First-principles data

Q: What does PBEsol on HSE06 geometries give for a Li–Mn defect pair (Li_Ga–Mn_Ga) in wurtzite gallium mononitride (space group P6_3mc, No. 186) (charge -2, spin 2, about Cs symmetry, nucleus: Ga with 4 N at 1.89 to 1.96 Å, 3.15 Å from the atom with the most spin, mean of 2 alike) (remark: the isotropic part lacks core polarization)?
A: The Fermi contact term for ⁶⁹Ga is 40.8 MHz and the ⁶⁹Ga anisotropic hyperfine parameter b (A∥ = a + 2b) is 2.03 MHz.